{"compound": "orthorhombic PtNiGeSi (100)", "space_group": "Pmn21", "system": "3.6 Å thick film", "method": "DFT (PBE)", "remark": "doubtful: it includes the strain energy of another functional's geometry", "surface energy γ [J m-2]": 1.06}
{"compound": "ScIn2GaN4", "space_group": "R-3m", "system": "(11-20) surface, 4.8 Å film", "method": "SevenNet-l3i5+D3(BJ) (machine-learned potential)", "surface energy γ [J m-2]": 1.96}
{"compound": "ZrLiSiAs", "space_group": "P4/nmm", "system": "(100) surface, 7.3 Å film", "method": "DFT-LDA", "remark": "doubtful: it includes the strain energy of another functional's geometry", "surface energy γ [J m-2]": 1.91}
{"compound": "rock-salt InN (001)", "space_group": "Fm-3m", "system": "13.9 Å thick film", "method": "PW91", "surface energy γ [J m-2]": 0.83}
{"compound": "cubic Fe2MnSi (110)", "space_group": "Fm-3m", "system": "7.7 Å thick film", "method": "PET-OMat-S (machine-learned potential)", "surface energy γ [J m-2]": 2.25}
{"compound": "tetragonal FeMnCaP2 (100)", "space_group": "I-4m2", "system": "5.7 Å thick film", "method": "DFT (PBEsol)", "remark": "doubtful", "surface energy γ [J m-2]": 2.13}
{"compound": "w-BN", "space_group": "P63mc", "system": "(11-20) surface, 10.2 Å film", "method": "DFT (PBE)", "surface energy γ [J m-2]": 2.17}
{"compound": "B20 RhSi (001)", "system": "9.4 Å thick film", "method": "WC", "remark": "doubtful: it includes the strain energy of another functional's geometry", "surface energy γ [J m-2]": 1.65}
{"compound": "orthorhombic WTaGeSi3 (010)", "space_group": "Amm2", "system": "9.2 Å thick film", "method": "DFT (PBEsol)", "surface energy γ [J m-2]": 2.30}
{"compound": "orthorhombic Ca3NAs (001)", "space_group": "Pnma", "system": "6.7 Å thick film", "method": "DFT (PBEsol)", "surface energy γ [J m-2]": 0.83}
{"compound": "TaAs2", "space_group": "C2/m", "system": "(100) surface, 8.1 Å film", "method": "PET-OMAD-S (machine-learned potential)", "surface energy γ [J m-2]": 1.56}
{"compound": "monoclinic ordered Mg0.5Zn0.5O (010)", "space_group": "Cm", "system": "8.3 Å thick film", "method": "rigid-ion Morse (force field)", "surface energy γ [J m-2]": 1.27}